Simulation summary

At the transition-state theory with Eckart tunneling on PBE0-D3(BJ)//ωB97X-D3(BJ) level, the gas-phase reaction TaH2(CH3)Cl2 + H2 → TaH3Cl2 + CH4 (remark: the same calculation in ωB97M-V missed its lab check on rates) shows a log10 k at 100 °C (high-pressure limit, k in cm³ molecule⁻¹ s⁻¹) of -20.5, a log10 k at 200 °C (high-pressure limit, k in cm³ molecule⁻¹ s⁻¹) of -18.7, a log10 k at 300 °C (high-pressure limit, k in cm³ molecule⁻¹ s⁻¹) of -17.6 and a log10 k at 400 °C (high-pressure limit, k in cm³ molecule⁻¹ s⁻¹) of -16.8.
At the transition-state theory with Eckart tunneling on r2SCAN-D4//ωB97X-D3(BJ) level, the formation of Ti(SiClF2)(CH3)Cl2 from Ti(CH3)Cl3 and SiF2 via gas-phase insertion (remark: the same calculation in ωB97M-V missed its lab check on rates; overstated, as the saddle lies below the reactants; may be far slower at low pressure) shows a log10 k at 100 °C (high-pressure limit, k in cm³ molecule⁻¹ s⁻¹) of -13.0, a log10 k at 200 °C (high-pressure limit, k in cm³ molecule⁻¹ s⁻¹) of -13.4, a log10 k at 300 °C (high-pressure limit, k in cm³ molecule⁻¹ s⁻¹) of -13.6 and a log10 k at 400 °C (high-pressure limit, k in cm³ molecule⁻¹ s⁻¹) of -13.7.
According to transition-state theory with Eckart tunneling on ωB97M-V//ωB97X-D3(BJ), the gas-phase protolysis Cu(P(CH3)3)Cp + N2H4 → Cu(P(CH3)3)(NH2NH) + CpH (remark: this method missed its lab check on rates) has a log10 k at 100 °C (high-pressure limit, k in cm³ molecule⁻¹ s⁻¹) of -28.7, a log10 k at 200 °C (high-pressure limit, k in cm³ molecule⁻¹ s⁻¹) of -25.8, a log10 k at 300 °C (high-pressure limit, k in cm³ molecule⁻¹ s⁻¹) of -23.8 and a log10 k at 400 °C (high-pressure limit, k in cm³ molecule⁻¹ s⁻¹) of -22.4.
At the transition-state theory with Eckart tunneling on PBE0-D3(BJ)//ωB97X-D3(BJ) level, the gas-phase ligand exchange ZnH(C2H5) + SiH4 → ZnH2 + SiH3CH2CH3 (remark: not checked against measurements) shows a log10 k at 100 °C (high-pressure limit, k in cm³ molecule⁻¹ s⁻¹) of -30.2, a log10 k at 200 °C (high-pressure limit, k in cm³ molecule⁻¹ s⁻¹) of -26.6, a log10 k at 300 °C (high-pressure limit, k in cm³ molecule⁻¹ s⁻¹) of -24.2 and a log10 k at 400 °C (high-pressure limit, k in cm³ molecule⁻¹ s⁻¹) of -22.5.
At the transition-state theory with Eckart tunneling on PW6B95-D3(BJ)//ωB97X-D3(BJ) level, the gas-phase ligand exchange NbBr5 + BCl3 → NbBr4Cl + BBrCl2 (remark: not checked against measurements) shows a log10 k at 100 °C (high-pressure limit, k in cm³ molecule⁻¹ s⁻¹) of -16.9, a log10 k at 200 °C (high-pressure limit, k in cm³ molecule⁻¹ s⁻¹) of -16.5, a log10 k at 300 °C (high-pressure limit, k in cm³ molecule⁻¹ s⁻¹) of -16.2 and a log10 k at 400 °C (high-pressure limit, k in cm³ molecule⁻¹ s⁻¹) of -16.0.
At the transition-state theory with Eckart tunneling on PW6B95-D3(BJ)//ωB97X-D3(BJ) level, the gas-phase protolysis MoH(CH3O)Cp2 + CH3OH → Mo(CH3O)2Cp2 + H2 (remark: the same calculation in ωB97M-V missed its lab check on rates) shows a log10 k at 100 °C (high-pressure limit, k in cm³ molecule⁻¹ s⁻¹) of -42.1, a log10 k at 200 °C (high-pressure limit, k in cm³ molecule⁻¹ s⁻¹) of -36.1, a log10 k at 300 °C (high-pressure limit, k in cm³ molecule⁻¹ s⁻¹) of -32.2 and a log10 k at 400 °C (high-pressure limit, k in cm³ molecule⁻¹ s⁻¹) of -29.4.
At the transition-state theory with Eckart tunneling on CCSD(T)//ωB97X-D3(BJ) level, the gas-phase reaction HfCl2I2 + HI → HfClI3 + HCl (remark: the same calculation in ωB97M-V missed its lab check on rates; its basis overbinds saddles with such heavy atoms, so the barrier is probably too low) shows a log10 k at 100 °C (high-pressure limit, k in cm³ molecule⁻¹ s⁻¹) of -18.9, a log10 k at 200 °C (high-pressure limit, k in cm³ molecule⁻¹ s⁻¹) of -17.7, a log10 k at 300 °C (high-pressure limit, k in cm³ molecule⁻¹ s⁻¹) of -16.9 and a log10 k at 400 °C (high-pressure limit, k in cm³ molecule⁻¹ s⁻¹) of -16.3.
According to transition-state theory with Eckart tunneling on CCSD(T)//ωB97X-D3(BJ), the gas-phase reaction IrCl(CO)3 + H2O2 → Ir(OOH)(CO)3 + HCl (remark: the same calculation in ωB97M-V missed its lab check on rates; its basis overbinds saddles with such heavy atoms, so the barrier is probably too low) has a log10 k at 100 °C (high-pressure limit, k in cm³ molecule⁻¹ s⁻¹) of -23.3, a log10 k at 200 °C (high-pressure limit, k in cm³ molecule⁻¹ s⁻¹) of -21.5, a log10 k at 300 °C (high-pressure limit, k in cm³ molecule⁻¹ s⁻¹) of -20.3 and a log10 k at 400 °C (high-pressure limit, k in cm³ molecule⁻¹ s⁻¹) of -19.5.
At the transition-state theory with Eckart tunneling on ωB97M-V//ωB97X-D3(BJ) level, the gas-phase reaction RhF6 + CH3OH → Rh(CH3O)F5 + HF (remark: this method missed its lab check on rates; in ωB97M-V at 300 °C it's limited by collisions, so only an upper bound; a structure keeps a stray imaginary mode; needs a change of spin, so may be far slower; overstated, as the saddle lies below the reactants) shows a log₁₀ k∞(100 °C) on the quartet PES (k∞ in cm³ molecule⁻¹ s⁻¹) of -9.4, a log₁₀ k∞(200 °C) on the quartet PES (k∞ in cm³ molecule⁻¹ s⁻¹) of -9.3, a log₁₀ k∞(300 °C) on the quartet PES (k∞ in cm³ molecule⁻¹ s⁻¹) of -9.3 and a log₁₀ k∞(400 °C) on the quartet PES (k∞ in cm³ molecule⁻¹ s⁻¹) of -9.3.
According to transition-state theory with Eckart tunneling on PBE0-D3(BJ)//ωB97X-D3(BJ), the gas-phase reaction Hf(CH3O)(MeCp)2(CH3) + SiH(NH2)3 → HfH(CH3O)(MeCp)(CH3) + Si(NH2)3(cyclo[C(CH3)CHCHCHCH]) (second reactant: a molecular model of a hydride on nitride; surface modeled: silicon nitride) (remark: not checked against measurements; another of the model's groups binds in the highest saddle, which may lie too low) has a log10 k at 100 °C (high-pressure limit, k in cm³ molecule⁻¹ s⁻¹) of -38.3, a log10 k at 200 °C (high-pressure limit, k in cm³ molecule⁻¹ s⁻¹) of -33.8, a log10 k at 300 °C (high-pressure limit, k in cm³ molecule⁻¹ s⁻¹) of -30.8 and a log10 k at 400 °C (high-pressure limit, k in cm³ molecule⁻¹ s⁻¹) of -28.7.
According to transition-state theory with Eckart tunneling on ωB97M-V//ωB97X-D3(BJ), the gas-phase ligand exchange InH2F + SiH4 → InH3 + SiH3F (remark: not checked against measurements; overstated, as the saddle lies below the reactants) has a log10 k at 100 °C (high-pressure limit, k in cm³ molecule⁻¹ s⁻¹) of -13.8, a log10 k at 200 °C (high-pressure limit, k in cm³ molecule⁻¹ s⁻¹) of -13.5, a log10 k at 300 °C (high-pressure limit, k in cm³ molecule⁻¹ s⁻¹) of -13.3 and a log10 k at 400 °C (high-pressure limit, k in cm³ molecule⁻¹ s⁻¹) of -13.2.
According to transition-state theory with Eckart tunneling on ωB97M-V//ωB97X-D3(BJ), the gas-phase reaction Co(tmeda)Cl2 + CH3 → Co(CH3N(CH2)CH2CH2N(CH3)CH3)Cl2 + CH4 (tmeda: tetramethylethylenediamine) (remark: not checked against measurements; spin-contaminated) has a log10 k at 100 °C (high-pressure limit, k in cm³ molecule⁻¹ s⁻¹) of -19.4, a log10 k at 200 °C (high-pressure limit, k in cm³ molecule⁻¹ s⁻¹) of -18.4, a log10 k at 300 °C (high-pressure limit, k in cm³ molecule⁻¹ s⁻¹) of -17.6 and a log10 k at 400 °C (high-pressure limit, k in cm³ molecule⁻¹ s⁻¹) of -17.0.
At the transition-state theory with Eckart tunneling on CCSD(T)//ωB97X-D3(BJ) level, the gas-phase reaction AlCl2F + HCl → AlCl3 + HF (remark: the same calculation in ωB97M-V missed its lab check on rates; overstated, as the saddle lies below the reactants) shows a log10 k at 100 °C (high-pressure limit, k in cm³ molecule⁻¹ s⁻¹) of -13.6, a log10 k at 200 °C (high-pressure limit, k in cm³ molecule⁻¹ s⁻¹) of -13.1, a log10 k at 300 °C (high-pressure limit, k in cm³ molecule⁻¹ s⁻¹) of -12.9 and a log10 k at 400 °C (high-pressure limit, k in cm³ molecule⁻¹ s⁻¹) of -12.9.
According to transition-state theory with Eckart tunneling on PBE0-D3(BJ)//ωB97X-D3(BJ), the gas-phase Cp protonolysis CpTa(CO)4 + PH3 → Ta(PH2)(CO)4 + CpH (remark: the same calculation in ωB97M-V missed its lab check on rates) has a log10 k at 100 °C (high-pressure limit, k in cm³ molecule⁻¹ s⁻¹) of -39.6, a log10 k at 200 °C (high-pressure limit, k in cm³ molecule⁻¹ s⁻¹) of -33.8, a log10 k at 300 °C (high-pressure limit, k in cm³ molecule⁻¹ s⁻¹) of -30.2 and a log10 k at 400 °C (high-pressure limit, k in cm³ molecule⁻¹ s⁻¹) of -27.6.
At the transition-state theory with Eckart tunneling on r2SCAN-D4//ωB97X-D3(BJ) level, the gas-phase reaction SiH2FN(CH3)2 + HF → SiHF2N(CH3)2 + H2 (remark: the same calculation in ωB97M-V missed its lab check on rates) shows a log10 k at 100 °C (high-pressure limit, k in cm³ molecule⁻¹ s⁻¹) of -24.5, a log10 k at 200 °C (high-pressure limit, k in cm³ molecule⁻¹ s⁻¹) of -22.2, a log10 k at 300 °C (high-pressure limit, k in cm³ molecule⁻¹ s⁻¹) of -20.6 and a log10 k at 400 °C (high-pressure limit, k in cm³ molecule⁻¹ s⁻¹) of -19.4.
According to transition-state theory with Eckart tunneling on CCSD(T)//ωB97X-D3(BJ), the gas-phase reaction SiHCl3 + HBr → SiHBrCl2 + HCl (remark: the same calculation in ωB97M-V missed its lab check on rates; its basis overbinds saddles with such heavy atoms, so the barrier is probably too low) has a log10 k at 100 °C (high-pressure limit, k in cm³ molecule⁻¹ s⁻¹) of -36.2, a log10 k at 200 °C (high-pressure limit, k in cm³ molecule⁻¹ s⁻¹) of -31.3, a log10 k at 300 °C (high-pressure limit, k in cm³ molecule⁻¹ s⁻¹) of -28.0 and a log10 k at 400 °C (high-pressure limit, k in cm³ molecule⁻¹ s⁻¹) of -25.7.
According to transition-state theory with Eckart tunneling on ωB97M-V//ωB97X-D3(BJ), the gas-phase reaction In(CH3)2Cl + HCl → In(CH3)Cl2 + CH4 (remark: this method missed its lab check on rates) has a log10 k at 100 °C (high-pressure limit, k in cm³ molecule⁻¹ s⁻¹) of -18.4, a log10 k at 200 °C (high-pressure limit, k in cm³ molecule⁻¹ s⁻¹) of -17.3, a log10 k at 300 °C (high-pressure limit, k in cm³ molecule⁻¹ s⁻¹) of -16.5 and a log10 k at 400 °C (high-pressure limit, k in cm³ molecule⁻¹ s⁻¹) of -15.9.
According to transition-state theory with Eckart tunneling on r2SCAN-D4//ωB97X-D3(BJ), the gas-phase reaction In(CH3)2(NH2) + NH3 → In(CH3)(NH2)2 + CH4 (remark: the same calculation in ωB97M-V missed its lab check on rates) has a log10 k at 100 °C (high-pressure limit, k in cm³ molecule⁻¹ s⁻¹) of -23.5, a log10 k at 200 °C (high-pressure limit, k in cm³ molecule⁻¹ s⁻¹) of -21.6, a log10 k at 300 °C (high-pressure limit, k in cm³ molecule⁻¹ s⁻¹) of -20.2 and a log10 k at 400 °C (high-pressure limit, k in cm³ molecule⁻¹ s⁻¹) of -19.1.
At the transition-state theory with Eckart tunneling on PBE0-D3(BJ)//ωB97X-D3(BJ) level, RuO4 + HF → RuO3(OH)F (addition, gas phase) (remark: not checked against measurements; may be far slower at low pressure) shows a log10 k at 100 °C (high-pressure limit, k in cm³ molecule⁻¹ s⁻¹) of -27.1, a log10 k at 200 °C (high-pressure limit, k in cm³ molecule⁻¹ s⁻¹) of -24.0, a log10 k at 300 °C (high-pressure limit, k in cm³ molecule⁻¹ s⁻¹) of -22.0 and a log10 k at 400 °C (high-pressure limit, k in cm³ molecule⁻¹ s⁻¹) of -20.5.
According to transition-state theory with Eckart tunneling on ωB97M-V//ωB97X-D3(BJ), PtF6 + (CH3)2NNH2 → Pt(CH3N(CH3)NH)F5 + HF (protonolysis, gas phase) (remark: this method missed its lab check on rates; in ωB97M-V at 300 °C it's limited by collisions, so only an upper bound; one step's saddle wasn't found in DFT; needs a change of spin, so may be far slower; overstated, as the saddle lies below the reactants; a path in another spin may be far faster; strong spin-orbit coupling is left out) has a singlet-channel log₁₀[k∞(100 °C)/(cm³ molecule⁻¹ s⁻¹)] of -9.5, a singlet-channel log₁₀[k∞(200 °C)/(cm³ molecule⁻¹ s⁻¹)] of -9.5, a singlet-channel log₁₀[k∞(300 °C)/(cm³ molecule⁻¹ s⁻¹)] of -9.4 and a singlet-channel log₁₀[k∞(400 °C)/(cm³ molecule⁻¹ s⁻¹)] of -9.4.
At the transition-state theory with Eckart tunneling on r2SCAN-D4//ωB97X-D3(BJ) level, the gas-phase protolysis CrO2Cl2 + HI → CrO2ClI + HCl (remark: the same calculation in ωB97M-V missed its lab check on rates) shows a log10 k at 100 °C (high-pressure limit, k in cm³ molecule⁻¹ s⁻¹) of -22.4, a log10 k at 200 °C (high-pressure limit, k in cm³ molecule⁻¹ s⁻¹) of -20.5, a log10 k at 300 °C (high-pressure limit, k in cm³ molecule⁻¹ s⁻¹) of -19.1 and a log10 k at 400 °C (high-pressure limit, k in cm³ molecule⁻¹ s⁻¹) of -18.2.
According to transition-state theory with Eckart tunneling on PBE0-D3(BJ)//ωB97X-D3(BJ), the gas-phase abstraction Ir(EtCp)(CO)2 + H → Ir(cyclo[C(CHCH3)CHCHCHCH])(CO)2 + H2 (remark: not checked against measurements) has a log10 k at 100 °C (high-pressure limit, k in cm³ molecule⁻¹ s⁻¹) of -12.5, a log10 k at 200 °C (high-pressure limit, k in cm³ molecule⁻¹ s⁻¹) of -12.2, a log10 k at 300 °C (high-pressure limit, k in cm³ molecule⁻¹ s⁻¹) of -11.9 and a log10 k at 400 °C (high-pressure limit, k in cm³ molecule⁻¹ s⁻¹) of -11.7.
At the transition-state theory with Eckart tunneling on PW6B95-D3(BJ)//ωB97X-D3(BJ) level, the gas-phase protolysis CrO2Cl2 + (CH3)3CNH2 → CrO2((CH3)3CNH)Cl + HCl (remark: the same calculation in ωB97M-V missed its lab check on rates) shows a log10 k at 100 °C (high-pressure limit, k in cm³ molecule⁻¹ s⁻¹) of -21.3, a log10 k at 200 °C (high-pressure limit, k in cm³ molecule⁻¹ s⁻¹) of -20.1, a log10 k at 300 °C (high-pressure limit, k in cm³ molecule⁻¹ s⁻¹) of -19.2 and a log10 k at 400 °C (high-pressure limit, k in cm³ molecule⁻¹ s⁻¹) of -18.7.
At the transition-state theory with Eckart tunneling on ωB97M-V//ωB97X-D3(BJ) level, the gas-phase abstraction W((CH3)3CN)2(N(CH3)2)2 + CH3 → W(CH3C(CH2)(CH3)N)((CH3)3CN)(N(CH3)2)2 + CH4 (remark: not checked against measurements) shows a log10 k at 100 °C (high-pressure limit, k in cm³ molecule⁻¹ s⁻¹) of -19.4, a log10 k at 200 °C (high-pressure limit, k in cm³ molecule⁻¹ s⁻¹) of -18.3, a log10 k at 300 °C (high-pressure limit, k in cm³ molecule⁻¹ s⁻¹) of -17.5 and a log10 k at 400 °C (high-pressure limit, k in cm³ molecule⁻¹ s⁻¹) of -16.9.